Computed values

According to r2SCAN, a Zn atom (bonded to 4 O; 2.33 Å from the defect) at interstitial H (charge +1; as a hydroxyl; nearest metals Zn at 2.3 Å, In at 2.5 Å, Zn at 2.8 Å, In at 2.9 Å and Zn at 3.1 Å) in amorphous InGaZnO4 quenched at 270 K/ps (remark: not checked against measurements; a learned potential made the glass; without the cell's charged background, about 0.2 eV higher per unit of positive charge; with the core hole its sign may differ) has an initial-state Zn 1s core-level shift (CLS) from the mean Zn binding energy in the defect-free film of -0.02 eV and a change in the atom's initial-state Zn 1s binding energy on introducing the defect of 0.11 eV.
According to r2SCAN, a Zn atom (bonded to 4 O; 3.61 Å from the defect) at interstitial H (charge +1; as a hydroxyl; nearest metals Ga at 2.3 Å, Ga at 2.5 Å, Zn at 2.7 Å, Ga at 3.3 Å and In at 3.3 Å) in amorphous 2:1:2 indium-gallium-zinc oxide (remark: not checked against measurements; a learned potential made the glass; includes a lasting rearrangement of the glass; without the cell's charged background, about 0.2 eV higher per unit of positive charge; with the core hole its sign may differ) has an initial-state Zn 1s core-level shift (CLS) from the mean Zn binding energy in the defect-free film of 0.02 eV and a change in the atom's initial-state Zn 1s binding energy on introducing the defect of 0.12 eV.
According to r2SCAN, a Zn atom (bonded to 4 O; 2.94 Å from the defect) at an O vacancy holding one H (charge -1; as H on metal; the missing O was bonded to 4 Zn; nearest metals Zn at 1.5 Å, Zn at 1.7 Å, In at 2.1 Å, Zn at 2.7 Å and Zn at 3.3 Å) in amorphous 1:1:4 indium-gallium-zinc oxide (remark: not checked against measurements; a learned potential made the glass; it may ionize in a larger cell; metals trap two of the electrons, and in HSE06 such forms are almost never as stable as charge +1; without the cell's charged background, about 0.2 eV higher per unit of positive charge; with the core hole its sign may differ) has an initial-state Zn 1s core-level shift (CLS) from the mean Zn binding energy in the defect-free film of -0.09 eV and a change in the atom's initial-state Zn 1s binding energy on introducing the defect of 0.12 eV.
At the r2SCAN level, a Zn atom (bonded to 5 O; to 6 O without the defect; 2.43 Å from the defect) at an O vacancy (charge +2; the missing O was bonded to 2 In and 2 Zn; nearest metals In at 2.0 Å, Zn at 2.4 Å, In at 2.7 Å, Zn at 2.8 Å and In at 3.4 Å) in amorphous In-Ga-Zn oxide (In:Ga:Zn = 4:1:1) (remark: not checked against measurements; a learned potential made the glass; includes a lasting rearrangement of the glass; without the cell's charged background, about 0.2 eV higher per unit of positive charge; with the core hole its sign may differ) shows an initial-state Zn 1s core-level shift (CLS) from the mean Zn binding energy in the defect-free film of -0.01 eV and a change in the atom's initial-state Zn 1s binding energy on introducing the defect of 0.28 eV.
According to r2SCAN, a Zn atom (bonded to 4 O; 3.21 Å from the defect) at an O vacancy holding one H (charge -1; as H on metal; the missing O was bonded to 1 Ga and 2 Zn; nearest metals Ga at 1.8 Å, Zn at 2.0 Å, Zn at 2.6 Å, Zn at 3.2 Å and Zn at 3.7 Å) in amorphous In-Ga-Zn oxide (In:Ga:Zn = 1:1:2) (remark: not checked against measurements; a learned potential made the glass; it may ionize in a larger cell; metals trap two of the electrons, and in HSE06 such forms are almost never as stable as charge +1; includes a lasting rearrangement of the glass; without the cell's charged background, about 0.2 eV higher per unit of positive charge; with the core hole its sign may differ) has an initial-state Zn 1s core-level shift (CLS) from the mean Zn binding energy in the defect-free film of 0.26 eV and a change in the atom's initial-state Zn 1s binding energy on introducing the defect of 0.01 eV.
At the r2SCAN level, a Zn atom (bonded to 4 O; 2.82 Å from the defect) at interstitial H (charge -1; as H on metal; nearest metals In at 1.8 Å, Zn at 1.8 Å, In at 2.8 Å, Zn at 2.8 Å and Zn at 3.0 Å) in amorphous 3:1:2 indium-gallium-zinc oxide (remark: not checked against measurements; a learned potential made the glass; usually not the lowest form at this charge; includes a lasting rearrangement of the glass; without the cell's charged background, about 0.2 eV higher per unit of positive charge; with the core hole its sign may differ) shows an initial-state Zn 1s core-level shift (CLS) from the mean Zn binding energy in the defect-free film of 0.14 eV and a change in the atom's initial-state Zn 1s binding energy on introducing the defect of 0.18 eV.
At the r2SCAN level, a Zn atom (bonded to 5 O; 2.77 Å from the defect) at interstitial H (charge -1; as a hydroxyl; nearest metals In at 2.3 Å, In at 2.7 Å, Zn at 2.8 Å, In at 2.8 Å and Zn at 3.0 Å) in non-crystalline In-Zn oxide of metal composition In:Zn = 1:1 (remark: not checked against measurements; a learned potential made the glass; it may ionize in a larger cell; metals trap two of the electrons, and in HSE06 such forms are almost never as stable as charge +1; includes a lasting rearrangement of the glass; without the cell's charged background, about 0.2 eV higher per unit of positive charge; with the core hole its sign may differ) shows an initial-state Zn 1s core-level shift (CLS) from the mean Zn binding energy in the defect-free film of -0.19 eV and a change in the atom's initial-state Zn 1s binding energy on introducing the defect of 0.06 eV.
At the r2SCAN level, a Zn atom (bonded to 4 O; 3.59 Å from the defect) at an O vacancy (charge +2; the missing O was bonded to 4 Zn; nearest metals Zn at 2.4 Å, Zn at 2.5 Å, Zn at 2.6 Å, Zn at 2.6 Å and Zn at 3.3 Å) in non-crystalline In-Zn oxide of metal composition In:Zn = 1:3 (remark: not checked against measurements; a learned potential made the glass; includes a lasting rearrangement of the glass; without the cell's charged background, about 0.2 eV higher per unit of positive charge; with the core hole its sign may differ) shows an initial-state Zn 1s core-level shift (CLS) from the mean Zn binding energy in the defect-free film of -0.14 eV and a change in the atom's initial-state Zn 1s binding energy on introducing the defect of -0.44 eV.
At the r2SCAN level, a Zn atom (bonded to 4 O; 3.85 Å from the defect) at an O vacancy holding one H (charge +1; as H on metal; the missing O was bonded to 4 Zn; nearest metals Zn at 1.7 Å, Zn at 2.1 Å, Zn at 2.7 Å, Zn at 2.7 Å and Ga at 3.2 Å) in non-crystalline Ga-Zn oxide of metal composition Ga:Zn = 1:5 (remark: not checked against measurements; a learned potential made the glass; without the cell's charged background, about 0.2 eV higher per unit of positive charge; with the core hole its sign may differ) shows an initial-state Zn 1s core-level shift (CLS) from the mean Zn binding energy in the defect-free film of -0.17 eV and a change in the atom's initial-state Zn 1s binding energy on introducing the defect of 0.07 eV.
According to r2SCAN, a Zn atom (neighbours O at 1.89, 1.95 and 1.99 Å; H at 1.76 Å; nearest metal Zn at 2.77 Å; 1.76 Å from the defect) at an O vacancy holding one H (charge -1; as H on metal; the missing O was bonded to 2 In and 1 Zn; nearest metals In at 1.6 Å, In at 2.1 Å, In at 2.2 Å, Zn at 2.6 Å and Zn at 3.1 Å) in amorphous 3:1:1 indium-gallium-zinc oxide (remark: not checked against measurements; a learned potential made the glass; it may ionize in a larger cell; metals trap two of the electrons, and in HSE06 such forms are almost never as stable as charge +1; without the cell's charged background, about 0.2 eV higher per unit of positive charge; with the core hole its sign may differ) has an initial-state Zn 1s core-level shift (CLS) from the mean Zn binding energy in the defect-free film of 1.11 eV and a change in the atom's initial-state Zn 1s binding energy on introducing the defect of 0.94 eV.
At the r2SCAN level, a Zn atom (bonded to 4 O; 2.96 Å from the defect) at an O vacancy (charge +2; the missing O was bonded to 2 In and 2 Zn; nearest metals Zn at 2.3 Å, In at 2.4 Å, Zn at 2.5 Å, In at 2.6 Å and Zn at 3.0 Å) in amorphous 5:1:6 indium-gallium-zinc oxide (remark: not checked against measurements; a learned potential made the glass; without the cell's charged background, about 0.2 eV higher per unit of positive charge; with the core hole its sign may differ) shows an initial-state Zn 1s core-level shift (CLS) from the mean Zn binding energy in the defect-free film of 0.21 eV and a change in the atom's initial-state Zn 1s binding energy on introducing the defect of -0.03 eV.
According to r2SCAN, a Zn atom (bonded to 4 O; to 5 O without the defect; 2.41 Å from the defect) at an O vacancy (charge +2; the missing O was bonded to 4 Zn; nearest metals Zn at 2.0 Å, Zn at 2.4 Å, Zn at 2.4 Å, Zn at 2.5 Å and Zn at 3.2 Å) in non-crystalline In-Zn oxide of metal composition In:Zn = 1:5 (remark: not checked against measurements; a learned potential made the glass; includes a lasting rearrangement of the glass; without the cell's charged background, about 0.2 eV higher per unit of positive charge; with the core hole its sign may differ) has an initial-state Zn 1s core-level shift (CLS) from the mean Zn binding energy in the defect-free film of 0.20 eV and a change in the atom's initial-state Zn 1s binding energy on introducing the defect of 0.65 eV.